[transition-state theory on optB88-vdW//r2SCAN+rVV10] clean (100)-oriented TiN surface, reaction [C4H9O3P]H* + Ru(EtCp)2 → [C4H9O3P]Ru(EtCp)* + EtCpH (Ru(EtCp)2 = bis(ethylcyclopentadienyl)ruthenium) at a full inhibitor layer of butylphosphonic acid (bound by BuPO3H2 → PC4H10O3* + ½ H2; 5.6 per nm²), less one molecule per cell,, 1.78 nm² slab cell, gas phase at 10 Pa (remark: not checked against measurements; from a constrained structure, not a true saddle; with estimated vibrations): Arrhenius activation energy of the surface reaction starting from the adsorbed state at 250 °C = 6.56 eV, decadic logarithm of the rate coefficient in s⁻¹ for reaction out of the adsorbed state at 250 °C = -49.7, log10 of the reaction probability at 250 °C = -61.3
[rev-vdW-DF2] one Nb atom on substrate-free monolayer 1H-TaS2 with an isolated O_S point defect in the top S sublayer, as adsorbed, bottom-side approach (remark: the same calculation in r2SCAN+rVV10 missed its lab check): Δz from the sheet mid-plane (positive upward) = -2.26 Å
[CCSD(T)//PBE0-D3(BJ)] the gas-phase reaction Ru(CO)3(tBu-dad) → Ru(CO)3 + tBu-dad, tBu-dad: 1,4-di-tert-butyl-1,4-diazabutadiene (remark: not checked against measurements): bond dissociation enthalpy at 298 K = 275.5 kJ mol⁻¹
[PBEsol ΔSCF on r2SCAN+rVV10 geometries] Ru(0001), with a quarter layer of O in hcp hollows (2×2), C atom (bonded to 2 H and O, and to Ru of the surface) of intact adsorbed HCHO, coverage 0.99 per nm²: C 1s XPS peak position on a Fermi-referenced binding-energy scale calibrated with one measured line = 284.16 eV
[r2SCAN with semicore states] amorphous InGaO_x (In/Ga = 1/1), O atom (bonded to 1 In and 2 Ga at 1.81 to 2.15 Å), undefected host, quenched structure no. 4 (remark: such values missed their lab check; a learned potential made the glass): ¹⁷O NMR quadrupolar coupling parameter C_Q = 3.93 MHz
[LAK ΔSCF on r2SCAN geometries] low-density a-InGaZnO4 model with ρ = 4.75 g·cm⁻³, O atom (neighbours Ga at 1.83 Å (which has 4 O), In at 2.08 Å (5 O), Zn at 2.29 Å (5 O); 3.76 Å from the defect) at an O vacancy holding one H (charge -1; as H on metal; the missing O was bonded to 3 In; nearest metals In at 2.0 Å, In at 2.6 Å, In at 2.9 Å, Zn at 3.1 Å and In at 3.6 Å) (remark: not checked against measurements; a learned potential made the glass; metals trap two of the electrons, and in HSE06 such forms are almost never as stable as charge +1; without the cell's charged background, about 0.2 eV higher per unit of positive charge): oxygen 1s core-level binding energy minus its mean value in the film without defects = -0.82 eV
[rev-vdW-DF2] otherwise clean Si(001)-2×1, band of the bend of GeH bonded to three Si (2 modes per cell) at the reacting site before the step Cl* + H* → HCl(g) (at neighbouring atoms of two dimers in one row (Ge-Cl and Ge-H)), 2.4 nm² cell: harmonic band position averaged over modes with intensities as weights = 528 cm⁻¹
[G0W0@r2SCAN + r2SCAN+rVV10 relaxation energies] cristobalite-like germanium(IV) selenide (#122), fluorine interstitial (remark: a lower state may be missing; not converged with the cell's size; not checked against measurements): (+/-) CTL above the VBM = 1.09 eV
[PBEsol] Al substituting for Ru at the Σ9 (221)[1-10] symmetric tilt grain boundary in CsCl-type RuAl, 1.25 solute atoms per nm² (remark: not checked against measurements): segregation energy at the most favorable site relative to the corresponding bulk RuAl site, negative if segregating = -0.91 eV
[r²SCAN] amorphous InGaZnO_x (In/Ga/Zn molar ratio 1/3/2), O atom (bonded to 1 In, 1 Ga and 1 Zn; 2.54 Å from the defect) at an O vacancy holding two H (charge +2; as one H on metal and a hydroxyl; the missing O was bonded to 2 In, 1 Ga and 1 Zn; nearest metals Ga at 1.7 Å, In at 2.2 Å, Zn at 2.6 Å, In at 2.7 Å and Ga at 3.7 Å) (remark: not checked against measurements; a learned potential made the glass; without the cell's charged background, about 0.2 eV higher per unit of positive charge; with the core hole its sign may differ): initial-state O 1s core-level binding energy shift relative to the O average in the defect-free film = 0.27 eV, initial-state O 1s core-level binding energy shift relative to the same atom in the defect-free structure = 0.32 eV
[DD-RSH-CAM] ferroelectric lithium metaniobate, fluorine-on-oxygen substitution (remark: this method missed its lab check): (+/0) CTL above the VBM = 5.13 eV, (+/0) CTL below the CBM = 1.16 eV
[PBEsol] orthorhombic zirconium disilicide (#63), vacancies created by randomly removing Si atoms, defect-to-lattice-site ratio 2.9:100, corresponding to 4% of the silicon positions: typical Zr–Zr nearest-neighbor distance = 3.51 Å, typical shortest Zr–Si distance for each Zr atom = 2.68 Å, typical Si–Si nearest-neighbor distance = 2.48 Å
[rev-vdW-DF2] AlN(10-10) fully covered with Al–NH2 and N–H groups (one adsorbate per top-layer Al or N), band of the N-H stretch of weakly hydrogen-bonded NH bonded to three Al (one mode per cell) at the reacting site after the step N-H* + HfCl4 → N-HfCl3* + HCl, cell area 0.9 nm² (remark: the product may have lower forms): vibrational frequency in the harmonic approximation = 3234 cm⁻¹
[r2SCAN+rVV10] Q³ α-cristobalite SiO2(101) surface (4.9 SiOH nm⁻²), band of the Si-O stretch of OH bonded to Si (mixed with the bend of OH bonded to Si; motion of the slab's own bonds; 4 modes per cell) at the reacting site before the step O-H* + GaMe3 → O-GaMe2* + CH4, cell area 1.6 nm² (remark: not checked against measurements): out-of-plane IR intensity per cell = 370 km/mol
[scalar-relativistic r2SCAN] Rb + Sn system (two neutral atoms in free space), lowest-energy electronic solution found, interaction potential in units of the bare nucleus–nucleus Coulomb energy (remark: not checked against measurements): screening function at an interatomic distance of 0.3 Å = 0.123, screening function at an interatomic distance of 0.35 Å = 0.0980, screening function at an interatomic distance of 0.4 Å = 0.0784, screening function at an interatomic distance of 0.45 Å = 0.0623, screening function at an interatomic distance of 0.5 Å = 0.0506, screening function at an interatomic distance of 0.6 Å = 0.0349
[RPBE] coincidence interface of C54 TiSi2(001) with Ru(0001), matched at 1:3 surface cells, rotated by 29.9°, Ru strained by 2% and 1.4%, with a the shortest axis and c the longest (remark: the same calculation in r2SCAN missed its lab check; an idealized interface): thermodynamic work of adhesion = 4.20 J m⁻²
[r2SCAN + defect scattering theory] orthorhombic titanium disilicide (#70), iron-on-titanium substitution, a < b < c (remark: not checked against measurements; it's magnetic in only some functionals): direction-averaged residual resistivity per atomic percent in the dilute limit = 23.9 μΩ cm per at.%, dρ_0,a/dc (c → 0) = 22.3 μΩ cm per at.%, specific residual resistivity along the b axis (dilute limit) = 22.6 μΩ cm per at.%, specific residual resistivity along the c axis (dilute limit) = 26.7 μΩ cm per at.%
[RPBE//rev-vdW-DF2] decomposition of adsorbed CH3CH(CH2)NC(CH3)NC(CH2)CH3 to adsorbed CH3C(CH2)NC(CH3)N and adsorbed CH3CHCH2 on the Cu(111) surface (remark: not checked against measurements): reaction energy for separately adsorbed reactants and products = -0.02 eV
[RPBE//rev-vdW-DF2] dissociation of adsorbed CH2CHCH2 into adsorbed CH2CHCH and H on Co/Si-terminated CoSi(100) at a preadsorbed Si coverage of 13.7 nm⁻², surface cell area 1.17 nm² (remark: the barrier may be far too high, as the path may not begin at the reactant's lowest pose): ETS(covered) − ETS(clean), both relative to the gas phase = 0.24 eV
[vdW-DF2] adsorbed CHF3 on clean Pnma NiSi(010), with b the shortest cell edge, molecular adsorption, coverage 0.89 nm⁻² (remark: not checked against measurements; the thin slab distorts; the surface is metastable, as it has a lower form): E_slab+ads − E_slab − E_ads,free = -0.19 eV
[r²SCAN] amorphous InGaO_x (In/Ga = 3/1), In atom (bonded to 4 O; to 5 O without the defect; 2.47 Å from the defect) at an O vacancy (charge +2; the missing O was bonded to 2 In and 1 Ga; nearest metals In at 2.5 Å, In at 2.6 Å, Ga at 2.9 Å, Ga at 3.1 Å and In at 3.5 Å) (remark: such values missed their lab check, which had only other elements; a learned potential made the glass): indium-115 quadrupolar coupling C_Q = -266 MHz, quadrupolar asymmetry parameter ηQ = 0.78
[r²SCAN] amorphous InGaZnO_x (In/Ga/Zn molar ratio 5/1/6), O atom (bonded to 1 In and 2 Zn at 2.00 to 2.10 Å), undefected host, quenched structure no. 2 (remark: such values missed their lab check; a learned potential made the glass): ¹⁷O NMR quadrupolar coupling parameter C_Q = 3.40 MHz, quadrupolar asymmetry parameter ηQ = 0.40
[transition-state theory on r2SCAN-D4//PBE0-D3(BJ)] gas-phase reaction AlMe2(NHiPr) → AlMe2(NH2) + propene (remark: not checked against measurements): log10(k∞/s⁻¹) at 200 °C = -19.2, log10(k∞/s⁻¹) at 300 °C = -13.5, log10(k∞/s⁻¹) at 400 °C = -9.5
[transition-state theory on r2SCAN+rVV10] bare Mo(110), reaction HfCl4 → HfCl3* + Cl* at a full inhibitor layer of acetic acid (bound by AcOH → C2H3O* + O* + ½ H2; 3.9 per nm²), less one molecule per cell,, 1.54 nm² cell, gas at 10 Pa (remark: not checked against measurements; from a constrained structure, not a true saddle; the product can fall back, so it assumes a further step that takes 1 s; with estimated vibrations): lg(r_net / s⁻¹) per site, competing pathways excluded, T = 150 °C = 2.6, lg(r_net / s⁻¹) per site, competing pathways excluded, T = 250 °C = 2.1, lg(r_net / s⁻¹) per site, competing pathways excluded, T = 350 °C = 1.8
[ωB97M-V without VV10//ωB97X-D3(BJ)] gaseous BCl3(OH2), name: aquatrichloroboron (remark: not checked against measurements): mean electronic polarisability at zero frequency = 9.68 Å³
[r2SCAN+rVV10] GaN(0001), with three Cl for every four top Ga atoms, etch step *GaCl + *N + HF(g) + H2O(g) → *GaCl-F + *N-H + H2O(g) (HF splitting its H-F bond over GaCl and N, with H2O as the proton's relay), initial first coordination shell of one N: four Ga neighbors at 1.93, 1.94, 1.95, 1.98 Å, in-plane cell area 1.05 nm² (remark: other bonds change too; the polar slab has an unscreened field; the product isn't quite the equation's): zero-point contribution to the reaction energy with reactants and products both at infinite separation = 0.11 eV
[r2SCAN ΔSCF on HSE06 geometries] Al2O3/4H-SiC(0001), C atom (bonded to 3 Si at 1.82 to 1.85 Å and 1 Al at 2.33 Å; 0.0 Å from the defect's centre; 0.9 Å into the 4H-SiC from the interface at the C face (000-1) of 4H-SiC) at a C dangling bond (backed by three Si) (charge -1; 0.9 Å into the 4H-SiC from the interface at the C face (000-1) of 4H-SiC) in a stack (remark: atoms' shifts narrowly missed their lab check; one small model of the interface): C 1s CLS vs. the mean BE inside defect-free 4H-SiC = -1.23 eV
[HSE06 on r2SCAN geometries] amorphous InGaZnO_x (In/Ga/Zn molar ratio 3/1/1), O atom (neighbours Ga at 2.10 Å (which has 5 O), In at 2.16 Å (6 O), In at 2.17 Å (6 O), In at 2.28 Å (4 O); 3.08 Å from the defect) at an O vacancy (charge +1; the missing O was bonded to 4 In; nearest metals In at 2.1 Å, In at 2.2 Å, In at 2.6 Å, In at 2.6 Å and In at 3.7 Å) (remark: not checked against measurements; a learned potential made the glass; it may ionize in a larger cell; this form is never the stable one in HSE06): ¹⁷O Fermi contact term = -64.2 MHz, smallest-magnitude principal value of the ¹⁷O hyperfine tensor = -56.0 MHz, ¹⁷O hyperfine tensor eigenvalue of second-largest magnitude = -56.5 MHz, ¹⁷O hyperfine principal value (largest in magnitude) = -80.1 MHz
[HSE06 ΔSCF on r2SCAN geometries] amorphous InGaZnO_x (In/Ga/Zn molar ratio 2/1/3), Zn atom (neighbours O at 1.89, 1.96 and 1.97 Å; H at 1.74 Å; nearest metal Zn at 2.96 Å; 1.74 Å from the defect) at an O vacancy holding one H (charge +1; as H on metal; the missing O was bonded to 2 In and 2 Zn; nearest metals In at 1.9 Å, Zn at 1.9 Å, In at 2.4 Å, Zn at 2.4 Å and Zn at 3.7 Å) (remark: not checked against measurements; a learned potential made the glass; without the cell's charged background, about 0.2 eV higher per unit of positive charge): zinc 2p core-level binding energy minus its mean value in the film without defects = 0.39 eV
[B3LYP-D4/C-PCM] first intermediate in the aqueous cleavage of the Si-O bond of SiH3-OSiH3 (a cluster model of hydrogen silsesquioxane) by HF with H3O⁺, 3 further explicit waters, etchant at 1 mol/L, its parts already together, associative path; at this point: adduct: Si–O(leaving group) distance = 1.831 Å, new Si–F bond length = 1.893 Å, bond angle between the newly attached and departing groups = 179 deg
[r2SCAN+rVV10] glassy Y2Si2O7, reaction Si-O + H2O → Si-OH + H-O of one molecule with one Si-O bond, at one 1.62 Å bond picked for a low transition state, with the attacked Si bonded to 4 O, and the leaving O to 1 Si and 2 Y at angles of 94° and 126° to the bond, at the transition state (remark: a learned potential made the glass; other bonds change too; the attacked bond doesn't fully break): imaginary frequency ωi of the unstable mode in an otherwise rigid glass = 87 cm⁻¹, r(Si_attacked–O_leaving) = 1.71 Å, d(Si–O) between the attacked atom and the O from the molecule = 2.16 Å, distance between the attacking molecule's oxygen and the transferring hydrogen = 1.73 Å, distance between the leaving-group oxygen and the transferring hydrogen = 1.00 Å
[HISS] oxygen interstitial (O_i) in a-In-Ga-Zn-O with In:Ga:Zn = 1:2:1, at a site where it rests at charge 0 as a peroxide ion, with O bonded to Ga at 1.91 Å, Zn at 1.94 Å, and O bonded to Ga at 1.87 Å (remark: a learned potential made the glass; not checked against measurements, and a related check on crystals missed; one site in one model): (0/2-) CTL below the CBM = 1.53 eV, (0/2-) CTL above the VBM = 2.21 eV